monoclinic Rb2Au3Sb4 in C2/m, No. 12 by r²SCAN → magnetization M 0.00 Bohr magnetons per atom
Li4Sm3Ge4 in Immm by r²SCAN (remark: 4f moments left out) → magnetization M 0.00 Bohr magnetons per atom
monoclinic K2CdGeS4 in C2, No. 5 by r²SCAN → magnetization M 0.00 Bohr magnetons per atom
hexagonal Pm4HgS2 in P63/mmc, No. 194 by r2SCAN+rVV10 (remark: 4f moments left out; the magnetic order is undecided) → magnetization M 0.16 Bohr magnetons per atom
hexagonal PrMg5 in P6/mmm, No. 191 by r²SCAN (remark: 4f moments left out) → magnetization M 0.00 Bohr magnetons per atom
orthorhombic LiSrSb in Pnma, No. 62 by r2SCAN+rVV10 → magnetization M 0.00 Bohr magnetons per atom
orthorhombic chromium vanadate in Cmcm, No. 63 by r2SCAN+U → magnetization M 0.00 Bohr magnetons per atom
tetragonal YAgTe2 in P-421m, No. 113 by r2SCAN+rVV10 → magnetization M 0.00 Bohr magnetons per atom